Calculated properties

LAK on r²SCAN geometries predicts that a Ga atom (bonded to 4 O; 4.00 Å from the defect) at interstitial H (charge +1; as a hydroxyl; nearest metals Ga at 2.4 Å, In at 2.7 Å, Ga at 2.8 Å, Zn at 2.9 Å and Ga at 2.9 Å) in amorphous InGaZnO4 of low density (5.53 g/cm³) (remark: such values missed their lab check; a learned potential made the glass) has a quadrupole coupling C_Q of ⁷¹Ga of 12.9 MHz.